First-principles data

r2SCAN run on interstitial C at the metastable form of the coincidence interface of IrAl(110) with O-terminated α-quartz SiO2(0001), most stable interstitial site, one solute atom per 1.27 nm², matched at 10:6 surface cells, rotated by 0°, SiO2 strained by 1.4% and -0.6% (remark: not checked against measurements; an idealized interface, with no sites tried inside the SiO2; the partner has distorted; the clean interface may be only metastable; the host has moments that may be an artifact) finished: E_seg relative to a bulk IrAl interstitial site (negative = bound) = -5.11 eV
r2SCAN run on interstitial C at the coincidence interface of IrAl(110) with Ta-terminated WC-type TaN(0001), one solute atom per 1.14 nm², matched at 9:16 surface cells, rotated by 5.9°, TaN strained by -0.4% and -4.2% (remark: not checked against measurements; an idealized interface, with no sites tried inside the TaN) finished: segregation energy of the most favorable segregation site, with respect to an interstitial site in bulk IrAl (negative for binding) = -4.38 eV